Calculated properties

We ran r2SCAN+rVV10//rev-vdW-DF2 on CH2CHCH(a) → CHCHCH(a) + H(a) on the Al-terminated (001) face of θ-CuAl2 (remark: the same calculation in rev-vdW-DF2 missed its lab check) and found that its activation barrier relative to the adsorbed reactant is 1.36 eV.

When N on O's site in amorphous InGaZnO4 of low density (4.75 g/cm³) (at an O site originally bonded to Zn at 1.95 Å, Zn at 2.00 Å, Zn at 2.05 Å, In at 2.06 Å) is calculated with HISS (remark: a learned potential made the glass; not checked against measurements, and a related check on crystals missed; a single hole may be bound too weakly; one site in one model), the effective correlation energy U is 0.01 eV.

When dissociative ionization of gaseous ZrF(NH2) to ZrF⁺ + NH2 + 2e⁻ by electron impact is calculated with B2GP-PLYP-D3(BJ)//ωB97X-D3(BJ) (remark: not checked against measurements; a ground state's spin is unsure), the 0 K thermochemical limit for the reaction is 11.00 eV.

We ran ωB97X-D3(BJ) on gaseous AlHCl (name: chlorohydridoaluminium) and found that its distance between the aluminum and hydrogen atoms is 1.598 angstrom, its distance between the aluminum and chlorine atoms is 2.110 angstrom and its angle Cl-Al-H is 116 degrees.

We ran r2SCAN+rVV10//PBE0-D3(BJ) on the gas-phase reaction Al(C2H5)2(EtCp) → Al(cyclo[C(CH2)CHCHCHCH])(C2H5)2 + CH3 (remark: not checked against measurements) and found that its ΔH_rxn at 298 K is 280.8 kJ mol⁻¹.

We ran r2SCAN+rVV10 on Me3SiNMe2/Al(111) (clean surface) (adsorbed as the whole molecule, 0.91 per square nanometre) and found that its E_def,surf is 0.42 eV, its deformation energy of the adsorbate is 0.29 eV, its interaction energy between the deformed adsorbate and the deformed surface is -1.33 eV and its Ec^nl contribution to E_ads is -0.44 eV.

We ran DFT-r2SCAN on In-Hf-Zn-O in the amorphous phase, cation composition In:Hf:Zn = 3:1:2 (remark: a learned potential made the glass; not checked against measurements) and found that its fraction of O with CN = 2 is 0 %, its fraction of O with CN = 3 is 28 %, its fraction of O with CN = 4 is 69 % and its fraction of O with CN = 5 is 2 %.

When CH3F adsorbed on the clean Cu(111) surface (adsorbed as the whole molecule, 1.14 per square nanometre) is calculated with r2SCAN+rVV10, the E_def,surf is 0.01 eV, the deformation energy of the adsorbate is 0.00 eV, the interaction energy between the deformed adsorbate and the deformed surface is -0.29 eV, the Ec^nl contribution to E_ads is -0.16 eV, the ΔE_ZPE on adsorption is 0.02 eV and the largest harmonic wavenumber of the adsorbed species is 3130 cm-1.